Calculated properties

r2SCAN on r2SCAN+rVV10 geometries gives a vacuum-separated ZrO$_{2}$ (001) slab containing 6 cation layers and constructed from the monoclinic structure (space group P21/c) (2×1 cell, bare faces, 1 beryllium in place of zirconium and 1 oxygen vacancy per 54 Å² cell, dopants in the first cation layer from the surface) (remark: not checked against measurements) a solution energy per beryllium atom from wurtzite BeO, releasing monoclinic ZrO$_{2}$ of 0.633 eV per Be and a change in E$_{vac}$(dopant side) − E$_{vac}$(far side) due to doping of -0.29 eV.

LDA on r2SCAN+rVV10 geometries gives a Pca2_1 HfO$_{2}$ (100) slab in vacuum (6 cation layers) (Be-doped in the second cation plane, 1 Hf replaced and 1 O removed per 1×2 cell of 51 Å², no adsorbates, polar axis c) (remark: not checked against measurements) a solution energy per beryllium atom from wurtzite BeO, releasing monoclinic HfO$_{2}$ of 1.316 eV per Be and a change in E$_{vac}$(dopant side) − E$_{vac}$(far side) due to doping of 0.15 eV.

PBEsol on r2SCAN+rVV10 geometries gives a free-standing (100) film of 6 cation layers cut from polar orthorhombic (Pca21) Hf0.5Zr0.5O2 (polar axis c, Hf and Zr in alternate planes, 1×2 cell, bare, doped with 1 Be for Hf and 1 O vacancy per 51 Å² cell, dopants in the middle layers) (remark: not checked against measurements; the doped film is only metastable; includes a rearrangement of a face) a solution energy per beryllium atom from wurtzite BeO, releasing monoclinic HfO$_{2}$ of 2.910 eV per Be.